[rVV10] GaInAsSb (space group P3m1), +1.5% isotropic strain within the (112̄0) plane: strain energy E_s = 3.888 meV per atom, average in-plane normal stress (+ tensile, − compressive) = 1.349 GPa
[PBEsol] MgSc2Se (space group R-3m): elastic stiffness constant C13 = 39.02 GPa, elastic stiffness constant C33 = 79.83 GPa, elastic stiffness constant C44 = 40.35 GPa, Drude plasma energy ħω_p averaged over directions = 2.990 eV, ab-plane unscreened plasma frequency = 2.966 eV, intraband plasma energy for polarisation parallel to the c axis = 3.037 eV
[HSE06] HfV₄W (space group F4̄3m): volume per atom = 14.8 Å³/atom
[MACE-MPA-0 (machine-learned potential)] EuCu₂Sn₂ (space group C2/m), constrained to the CaCu₂Sn₂ lattice (remark: without LO-TO splitting): maximum zone-center phonon frequency (no LO-TO splitting) = 193 cm-1
[PBEsol+DMFT] CoPSe (space group P2₁3): long-time d-shell moment in the paramagnet (maximum over sites) = 0.047 μ_B, maximum instantaneous local moment of a d shell = 1.325 μ_B
[PET-OMAD-S (machine-learned potential)] MgCd2Zn (space group Fm-3m): softest optical mode frequency at q = 0 (negative if unstable) = 89.14 cm-1
[HISS] VSbO₅ (space group C2/c) (remark: doubtful): hole effective mass (harmonic mean over directions) = 4.060 m_0
[MS2] PdAuIn2 (space group P4/mmm): density of states N(E) averaged over approximately E_F ± 0.2 eV = 0.282 states/eV per atom, average band velocity magnitude at E_F = 9.996 10⁵ m/s
[DD-r²SCANH] BaPtSeO6 (space group P312), on the lattice of BaPtTeO6: calculated min. direct gap = 4.093 eV
[MACE-MPA-0 (machine-learned potential)] BaSrMnWO₆ (space group F4̄3m) (remark: doubtful: the cell and its end members may not have kept one structure): formation energy referenced to the Fm3̄m phases of Ba₂MnWO₆ and Sr₂MnWO₆ = 5.069 meV per atom
[PBEsol] Ba₄Hg₂BiAsSb₂ (space group Pm): volume per atom = 35.1 Å³/atom
[rSCAN] Zn₂GaBiO₆ (space group R3): electron effective mass = 0.20 m_0
[r2SCAN] Cu₂ScAlCl₈ (space group C2): average nearest-neighbor distance around Sc (CN = 4) = 2.358 Å, average nearest-neighbor distance around Al (CN = 4) = 2.157 Å
[MS0] ZnLaNi2As2 (space group P-3m1): formation enthalpy = -0.70 eV atom⁻¹
[r²SCAN-L] L21 MnCo₂Al, -0.8% isotropic strain within the (001) plane: density of states N(E) averaged over approximately E_F ± 0.2 eV = 0.519 states/eV per atom, average band velocity magnitude at E_F = 1.746 10⁵ m/s, degree of spin polarisation around E_F = 71.91 %, max. atomic spin moment m_s = 2.727 μ_B, strain energy E_s = 2.289 meV per atom, average in-plane normal stress (+ tensile, − compressive) = -2.005 GPa
[TASK] Na₂PbGeBr₆ (space group R3), external pressure of 3 GPa: calculated band gap = 3.18 eV
[GFN1-xTB (tight binding)] Pb₄CdSe₂Te₃ (space group R3m) (remark: without LO-TO splitting): maximum zone-center phonon frequency (no LO-TO splitting) = 178 cm-1
[SevenNet-0 (machine-learned potential)] Sr₂LuBiO₆ (space group C2/m): softest optical mode frequency at q = 0 (negative if unstable) = 59.21 cm-1
[optB88-vdW] Ti₃W₂Al (space group P4/mmm): density of states N(E) averaged over approximately E_F ± 0.4 eV = 1.009 states/eV per atom
[GAM] Pd₅AgTe (space group P4/mmm): density of states N(E) averaged over approximately E_F ± 0.2 eV = 0.470 states/eV per atom
[rVV10] BiSeI (space group P63mc): electron effective mass = 0.75 m_0
[LDA] TiIrGe (space group P6̄m2): density of states N(E) averaged over approximately E_F ± 0.2 eV = 0.672 states/eV per atom, average band velocity magnitude at E_F = 4.192 10⁵ m/s, Drude plasma energy ħω_p averaged over directions = 5.030 eV, ab-plane unscreened plasma frequency = 4.349 eV, intraband plasma energy for polarisation parallel to the c axis = 6.171 eV, (ρλ)_avg over directions = 9.810 10⁻¹⁶ Ω m²
[PET-OMAD-S (machine-learned potential)] Ti₆ZnGa (space group Pm3̄) (remark: without LO-TO splitting): maximum zone-center phonon frequency (no LO-TO splitting) = 275 cm-1
[LDA] NbRu₂Ge (space group Fm3̄m), constrained to the HfRu₂Ge lattice: density of states N(E) averaged over approximately E_F ± 0.2 eV = 1.506 states/eV per atom, average band velocity magnitude at E_F = 1.838 10⁵ m/s
[r2SCAN] LaTiSi₃ (space group P6₃/mmc) (remark: doubtful): density of states N(E) averaged over approximately E_F ± 0.2 eV = 0.251 states/eV per atom
[SevenNet-0 (machine-learned potential)] AlCu (space group P6/mmm), [11̄00] axis strained uniaxially by +1.2% (remark: without LO-TO splitting): maximum zone-center phonon frequency (no LO-TO splitting) = 352 cm-1
[r2SCAN] Al₂SiSe (space group I4̄2d): calculated band gap = 1.45 eV
[MACE-MPA-0 (machine-learned potential)] NbCu (space group Cmcm): formation enthalpy = 0.05 eV atom⁻¹
[BEEF-vdW] MnScAlS₂Se₂ (space group P1) (remark: doubtful: the cell and its end members may not have kept one structure): formation energy referenced to the P1 phases of MnSc₂S₂Se₂ and MnAl₂S₂Se₂ = 3.974 meV per atom
[HSE06] AuTlBr₄ (space group C2/m), -1.5% isotropic strain within the (010) plane: calculated band gap = 1.34 eV
[r2SCAN] Lu₃ScTi₂Co₆ (space group Cm) (remark: doubtful): density of states N(E) averaged over approximately E_F ± 0.4 eV = 0.428 states/eV per atom, degree of spin polarisation around E_F = 30.36 %, max. atomic spin moment m_s = 1.264 μ_B, formation energy referenced to the Cmmm phases of Sc₂TiCo₃ and Lu₂TiCo₃ = 5.044 meV per atom
[r2SCAN] Ba2Lu2O5 (space group P4/mmm), at 12 GPa: softest optical mode frequency at q = 0 (negative if unstable) = 72.91 cm-1, average ε_∞ = 4.204, polarization-averaged long-wavelength refractive index = 2.050, n_e − n_o = 0.052